Calculated properties

| Crystal | Symmetry | Case | Functional | Remark | Result |
|---|---|---|---|---|---|
| Sn$_{4}$Ni$_{3}$ | R$\bar{3}$m | (0001)-oriented surface, Sn-terminated, with Ni beneath | r2SCAN meta-GGA | - | surface energy σ 0.84 J/m^2 |
| AsSe2 | C2/m | (001) surface, ending in Se over Se and As, from the bulk band edges | r²SCAN+rVV10 | - | E$_{vac}$ − E$_{VBM}$ 5.17 eV |
| Ru$_{3}$Sr$_{2}$O$_{8}$ | C2/m | (110)-oriented surface, O-terminated, with O and Sr beneath | r2SCAN meta-GGA | - | vertical relaxation of surface oxygen (negative towards the centre of the slab) -0.14 Å |
| Mn$_{6}$Mg$_{4}$RbO$_{15}$ | Im$\bar{3}$m | - | r2SCAN meta-GGA | - | minimum Mn–O interatomic distance 1.91 Å; minimum Mg–O interatomic distance 2.08 Å; minimum Rb–O interatomic distance 3.16 Å |
| CuYSe$_{2}$ | C2/m | native Se interstitial (Se$_{i}$) | r²SCAN with HSE06 band edges | further charges may be stable | photoluminescence linewidth at room temperature for recombination of a valence-band hole with the defect in charge state -1 0.48 eV |
| InNi$_{2}$Zr$_{2}$Sb | I$\bar{4}$2d | (101)-oriented surface, Ni-terminated, with ZrSb beneath, from the bulk band edges | HSE06 hybrid DFT | - | conduction band minimum below the vacuum level 3.67 eV |
| GaCrTaO6 | P42nm | - | r2SCAN meta-GGA | - | volume per atom 10.4 Å3/atom |
| AlN | P42/mnm | Eu on Al's site | r²SCAN with HSE06 band edges | - | photoluminescence linewidth at room temperature for recombination of a valence-band hole with the defect in charge state -1 0.56 eV |
| Fe$_{3}$N$_{2}$ | Pbcm | - | r2SCAN meta-GGA | - | net magnetic moment μ 0.00 μB/atom |
| β-Ga$_{2}$O$_{3}$ | C2/m | Al-Hf pair (AlGa–HfGa) | HSE06 hybrid DFT | - | binding energy of the complex (Al$_{Ga}$ (q = 0) + Hf$_{Ga}$ (q = +1) ⇌ (Al$_{Ga}$–Hf$_{Ga}$) (q = +1), isolated defects minus complex) 0.03 eV |
| RbH$_{2}$I$_{3}$O$_{9}$ | P1 | Rb vacancy (VRb), 1a site at (0, 0, 0) | r²SCAN with HSE06 band edges | further charges may be stable | ZPL energy for electron capture by the 0 charge state 3.79 eV; relaxation energy E$_{rel}$ (electron capture, initial charge 0) 1.66 eV; ⟨ħω⟩ (e⁻ capture, initial q = 0) 86 meV; configuration-coordinate crossing-point barrier for electron capture by the 0 charge state 0.69 eV; PL band maximum ħω_max for radiative capture of a CBM electron in charge state 0 2.13 eV; emission linewidth at room temperature for electron capture by the 0 charge state 0.92 eV |
| LuBiO3 | Pnma | Bi vacancy, in the growth that favours it most | r²SCAN with HSE06 band edges | further charges may be stable; From another starting structure this defect rearranged the whole cell, so a lower form exists, its energies are upper limits, and its levels may be wrong | formation energy (charge -2, Fermi level at VBM) 5.11 eV; formation energy (charge -3, Fermi level at VBM) 5.96 eV |